Calculated properties

r2SCAN+rVV10 gives the reaction H* + H* → H2(g) (recombinative desorption) at neighbouring atoms of two dimers in one row (Ge-H and Ge-H) on 2×1 H/Ge(001) surface with one B atom dimerized with the first atom (B with no H attached, in-plane cell area 2.56 nm2) (remark: not checked against measurements) an E$_{rxn}$ to fully separated products of 1.51 eV, a surface reaction energy excluding product desorption of 1.44 eV and a desorption energy of the gaseous product of 0.06 eV.
RPBE//rev-vdW-DF2 predicts that *CH$_2$N → *HCN + *H on the Ni/Si-terminated NiSi(111) facet (remark: not checked against measurements) has a ΔE of reaction with adsorbates at infinite separation of 0.08 eV.
RPBE//rev-vdW-DF2 predicts that SiF$_3$CH$_3$* → SiF$_2$CH$_3$* + F* on the Si-terminated NbSi$_2$(10$\bar{1}$2) surface (remark: not checked against measurements) has a ΔE of reaction with adsorbates at infinite separation of 0.27 eV.
rev-vdW-DF2//r2SCAN+rVV10 predicts that the reaction O-H* + AlMe3 → O-AlMe2* + CH4 (AlMe3 = trimethylaluminium) on amorphous HfO$_2$ with 6.7×10¹⁴ OH/cm² (surface cell area 1.19 nm²) (remark: not checked against measurements; one patch of a glass that a learned potential made) has an adsorbed-product state energy with respect to the isolated reactants of -3.13 eV, a net reaction energy with reactants and products at infinite separation of -2.94 eV and a desorption energy of the gaseous by-product of 0.19 eV.
r2SCAN+rVV10 predicts that the reaction [C4H7O]* + Mo(PhEt)2 → [C4H7O]Mo(PhEt)* + PhEt (Mo(PhEt)2 = bis(ethylbenzene)molybdenum) at a full inhibitor layer of butanal (bound by butanal → C4H7O* + ½ H2; 4.0 per nm²) on clean (110) surface of tungsten (surface cell area 1.48 nm²) (remark: not checked against measurements) has an adsorbed-product state energy with respect to the isolated reactants of 0.49 eV.
RPBE//rev-vdW-DF2 gives the reaction Ti(NH)* → TiN* + H* on N/Ti-terminated TiN(100) (remark: this method puts whole depositions too far uphill) a ΔE of reaction with adsorbates at infinite separation of 0.54 eV.
optB88-vdW//rev-vdW-DF2 predicts that the reaction Mo(acac)2* → Mo(CH3C(O)CHC(CH2)O)(acac)* + H* on Mo(321) (acac: acetylacetonate) (remark: this method puts whole depositions too far uphill) has a ΔE of reaction with adsorbates at infinite separation of -0.78 eV.
r2SCAN+rVV10//rev-vdW-DF2 predicts that the surface reaction cyclo[CH(SiH$_3$)CHCHCHCH](ads) → Cp(ads) + SiH$_3$(ads) on Si-terminated MnP-type RhSi(011) (b < a < c setting) (remark: not checked against measurements; a pose with a barely broken bond is lower) has a ΔE of reaction with adsorbates at infinite separation of -0.28 eV.